Computed values

ωB97M-V with measured sublimation enthalpies predicts that the reaction Mo(PhEt)2(g) + 16 O2(g) → Mo(s) + 16 CO2(g) + 10 H2(g) (PhEt: ethylbenzene) (remark: this method missed its lab check) has a ΔHr at 298 K of -65.93 eV.
ωB97M-V with measured sublimation enthalpies predicts that the reaction Ru(acac)3(g) + 3/2 CH3CH2OH(g) → Ru(s) + 3/2 CH3CHO(g) + 6 C2H4(g) + 3 CO2(g) (acac: acetylacetonate) (remark: this method missed its lab check) has a ΔHr at 298 K of 3.22 eV.